First-principles data

MACE-MPA-0 (machine-learned potential) run on tetragonal SrEuCuO4 (I4mm, #107) finished: ΔHf = -2.11 eV atom⁻¹